{"formula": "gaseous Mg(OH)(acac)⁺", "case": "doublet, cation of: (acetylacetonato)(hydroxo)magnesium", "xc": "ωB97X-D3(BJ)", "zero-point energy [eV]": 3.384}